Simulation summary

tetragonal CsKLiLaCl$_6$ (space group I$\bar{4}$m2, tetragonal) / DFT-PBE / density 2.841 g/cm3 / average nearest-neighbour interatomic distance 2.859 Å / mean Cs–neighbor distance (12 nearest neighbors) 3.800 Å / mean K–neighbor distance (12 nearest neighbors) 3.800 Å